copper nickel tin sulfide (Cu₂NiSnS₄) (C2) was studied in DFT (r2SCAN), where its elastic stiffness C44 equals 33.5 GPa, its elastic stiffness C55 equals 28.5 GPa, its elastic stiffness C66 equals 43.7 GPa, its elastic stiffness C15 equals -12.9 GPa, its elastic stiffness C25 equals -0.4 GPa and its elastic stiffness C35 equals 14.7 GPa.
K3LiZn2H8 (P-3m1) was studied in DFT (r2SCAN), where its elastic stiffness C11 equals 46.3 GPa, its elastic stiffness C12 equals 16.1 GPa, its elastic stiffness C13 equals 5.9 GPa, its elastic stiffness C33 equals 52.9 GPa, its elastic stiffness C44 equals 12.1 GPa and its elastic stiffness C14 equals 0.9 GPa.
Within DFT (r2SCAN), Ag5 Pt1 Sc6 (Immm) is found to have an elastic stiffness C44 of 47.5 GPa, an elastic stiffness C55 of 26.4 GPa and an elastic stiffness C66 of 46.8 GPa.
Mg1 Mn1 Se2 (R3m) was studied in r2SCAN+rVV10, where its elastic stiffness C11 equals 78.5 GPa, its elastic stiffness C12 equals 42.3 GPa, its elastic stiffness C13 equals 37.6 GPa, its elastic stiffness C33 equals 82.6 GPa, its elastic stiffness C44 equals 13.5 GPa and its elastic stiffness C14 equals -6.4 GPa.